Simulation summary

When CsSbF6 (cesium hexafluoroantimonate) (R-3) is calculated with DFT-PBE, the theoretical smallest direct gap is 5.575 eV.
We ran HSE06@PBE on the (010) face of ordered Sn0.5Si0.5O2 (Cmmm) (13.0 Å film) and found that its theoretical smallest direct gap is 3.128 eV.